Crystal  System  Method  Remark  Energy above the bulk rutile polymorph (P42/mnm) plus free NH3 at 0 K [meV per cation]  Total energy of the uncleaved crystal relative to that of bulk rutile (space group P42/mnm) [meV per cation]
freestanding (001) film of orthorhombic TiO2 (brookite, space group Pbca) with a thickness of 6 cation layers  indexed with a = 9.2 Å, b = 5.4 Å, c = 5.1 Å, coverage of 2 NH3 per 50 Å² on each surface  LDA on r²SCAN+rVV10 geometries  not checked against measurements; these methods wrongly put other TiO2 phases below rutile  59.0  -31.7